DFT results

titanium diboride (TiB2) (space group P6/mmm, #191), vacancy-mediated migration of K, substituting for Ti, as a complex with a vacant Ti site by RPBE on r2SCAN geometries (remark: not checked against measurements; may not be converged with the cell's size) => impurity–vacancy binding energy (positive if attractive) -0.14 eV
(0001) surface of β-Si3N4 covered with NH2 (6.0 nm⁻²) and NH (6.0 nm⁻²), reaction Al-N-H* + SiH2I2 → Al-N-SiH2I* + HI (next cycle's ligand exchange; following N-H* + AlMe3 → N-AlMe2* + CH4 and then N-AlMe2* + NH3 → N-AlMe(NH2)* + CH4 and then N-AlMe(NH2)* + NH3 → N-Al(NH2)2* + CH4; the grafted Al is bonded to one N and two NH2 of the surface), lateral cell size 1.50 nm² by r2SCAN+rVV10 (remark: the saddle covers only a later part of the step) => TS bond length of the new Si-N bond 1.76 Å, saddle-point distance R(N···H) of the bond broken in the reaction 1.25 Å, saddle-point distance R(Si···I) of the bond broken in the reaction 4.00 Å, lower bound on the imaginary frequency of the transition state 728 cm^-1
MoCl5 adsorbed on Si-terminated Mo3Si(110) precovered with 3.0 N(CH3)2 per nm², 1.35 nm² cell by RPBE//rev-vdW-DF2 (remark: the same calculation in rev-vdW-DF2 missed its lab check on clean surfaces; the layer rearranges into a higher form than its reference, and a lower one may exist) => ΔE_ads (negative for stable adsorption) -0.58 eV
palladium silicide (Pd2Si) (space group P-62m, #189), Nb solute, Δμ_i ≤ 0 and vacancy E_f ≥ 0 as the only bounds on the rich limits, no limits from other compounds by r2SCAN (remark: not checked against measurements; a lower, disordered structure isn't counted; this route is in doubt) => equilibrium E_a for interstitial diffusion from the ground-state site, Pd-rich 3.71 eV, equilibrium E_a for interstitial diffusion from the ground-state site, Si-rich 3.81 eV
baddeleyite (zirconium dioxide), Zr-site Pd, net magnetization 1 μB (q = +1), 0 μB (q = 0) by HSE06 (remark: the same atoms are lower as another defect; the host also self-traps holes; from an extrapolated curve; such barriers missed their lab check, and real ones can be far lower) => hole capture barrier E_b (classical, CCD, initial charge state q = 0) 0.03 eV, activation barrier for capture of a hole at charge 0, Marcus model 0.03 eV
α-aluminum oxide (space group R-3c, #167), O-site N adjacent to an O monovacancy, μ_tot(q = +3) = 0 μB, μ_tot(q = +2) = 1 μB, q = +2 in a metastable atomic configuration by HISS (remark: it has rearranged away from the named sites) => mass-weighted atomic displacement between the relaxed +3 and +2 charge states 6.18 amu^½ Å, max. atomic displacement, +3/+2 1.36 Å
Cu2O(111) (initially clean) + 9.7 HCl(ads) per nm², A = 1.24 nm² per surface cell by HSE06//r2SCAN+rVV10 (remark: a rebuilt layer, which a real surface needn't reach) => change in vacuum level on surface modification, aligned to the potential in the slab interior 0.71 eV
4H-silicon carbide, Si-site Mg adjacent to a native C interstitial, Si(k) site, total magnetization 0 μ_B (q = 0) and 1 μ_B (q = -1) by DD-r2SCAN + one-dimensional multiphonon theory with HSE06 coupling (remark: other routes probably dominate; such values missed their lab check badly, and real capture can be far faster) => direct nonradiative multiphonon hole capture cross section at T = 300 K, initial charge state -1 1.4e-21 cm²
CH3CH(CH3)OH on Ir(111) with 7.8 preadsorbed Cl atoms per nm², lateral cell area: 1.03 nm² by rev-vdW-DF2 (remark: the layer rearranges into a higher form than its reference, and a lower one may exist; the search may have missed a lower arrangement of the layer) => net charge of the adsorbed species by Bader analysis 0.12 e, work function change upon adsorption, ΔΦ -0.76 eV, maximum harmonic vibrational wavenumber of the adsorbate 3083 cm^-1
gaseous SnMe3(NiPr2), name: (diisopropylamido)trimethyltin by PBE0-D3(BJ)//ωB97X-D3(BJ) (remark: not checked against measurements; the ion is at best metastable) => AEA -0.51 eV, anion VDE 0.94 eV
wurtzite GaN with 16.7% Zn and 16.7% Si on the cation sublattice, (0001)-oriented film at +2% biaxial strain, single Ga32Zn8Si8N48 special quasirandom structure by r2SCAN+rVV10 => average Bader charge of Ga 1.67 e
SiO2/Si0.25Ge0.75(001) stack (unstrained substrate), Ge atom (bonded to 1 F at 1.75 Å, 1 Si at 2.45 Å and 2 Ge at 2.47 to 2.50 Å; bonded to the added F; 0.5 Å into the Si0.25Ge0.75 from the interface) at a Ge dangling bond (backed by two Ge and one Si) with added F (charge 0; 0.2 Å into the amorphous SiO2 from the interface) in a stack by r2SCAN ΔSCF on HSE06 geometries (remark: atoms' shifts narrowly missed their lab check; one small model of the interface; the alloy is an ordered stand-in) => E_B(Ge 2p) − ⟨E_B⟩(Ge 2p inside defect-free Si0.25Ge0.75) 0.80 eV